First-principles data

crystal & space group & theory & result \\
\hline
SrCu2SiS4 & I-42m, no. 121 & PET-OMAD-S (machine-learned potential) & volume 19.2 Å3/atom \\
Rb2SiCl6 & Fm-3m, no. 225 & RS-DDH & computed direct band gap 6.389 eV \\